Compound; System; Method; Remark; Stable charge q between the valence and conduction band edges of a-HfO2 [e]
regular Hf atom (as a self-trapping site) near the interface of amorphous HfO2 on amorphous SiO2; at a depth of 0.9 Å in amorphous HfO2 from interface 2, 5-fold coordinated by O; r²SCAN; "one site in one model; shallow levels aren't counted"; 0.00